Within r²SCAN, Cr1 Si1 [P213, cubic] is found to have a density of states within about 0.2 eV of the Fermi level of 0.969 states/eV per atom, a shear modulus (Hill average) of 135.1 GPa, a Young's modulus (Hill average) of 337.7 GPa, an elastic constant C11 of 413.1 GPa, an elastic constant C12 of 131.0 GPa and an elastic constant C44 of 131.2 GPa. As measured, it has a Young's modulus of 269.78 GPa. C1 N1 Nb2 Ta2 [P3m1, trigonal] ((0001) plane strained biaxially by +2%, remaining dimensions unchanged) was studied in GGA-PBEsol, where its density of states within about 0.2 eV of the Fermi level equals 0.398 states/eV per atom, its energy relative to the unstrained cell equals 19.66 meV/atom and its mean in-plane stress, positive in tension equals 11.18 GPa. Within r²SCAN, Ga3 Hf2 Zr1 [Cmmm, orthorhombic] (+2.25% (001) biaxial strain) is found to have a density of states within about 0.2 eV of the Fermi level of 0.641 states/eV per atom, an energy relative to the unstrained cell of 10.29 meV/atom and a mean in-plane stress, positive in tension of 3.888 GPa. Within GGA-PBEsol, La1 Ni2 P2 [I4/mmm, tetragonal] (in the unit cell of ZrNi2P2) is found to have a density of states within about 0.2 eV of the Fermi level of 0.291 states/eV per atom. Within HSE06, Cu2 Mg1 Sc1 [Fm-3m, cubic] is found to have a density of states within about 0.2 eV of the Fermi level of 0.561 states/eV per atom, a mean Fermi velocity of 6.027 10⁵ m/s, a shear modulus (Hill average) of 35.93 GPa, a Young's modulus (Hill average) of 93.53 GPa, an elastic constant C11 of 110.6 GPa and an elastic constant C12 of 62.40 GPa. Within rev-vdW-DF2, 1T-HfTe2 (0.5 GPa) is found to have a density of states within about 0.2 eV of the Fermi level of 0.221 states/eV per atom and a mean Fermi velocity of 4.029 10⁵ m/s. In1 Ti3 [Pmmn, orthorhombic] was studied in LDA, where its density of states within about 0.2 eV of the Fermi level equals 0.963 states/eV per atom. Hf1 Ir1 Pd1 Sc1 [F-43m, cubic] was studied in HSE06, where its density of states within about 0.2 eV of the Fermi level equals 0.397 states/eV per atom, its mean Fermi velocity equals 6.404 10⁵ m/s, its shear modulus (Hill average) equals 46.92 GPa, its Young's modulus (Hill average) equals 128.9 GPa, its elastic constant C11 equals 208.4 GPa and its elastic constant C12 equals 151.2 GPa.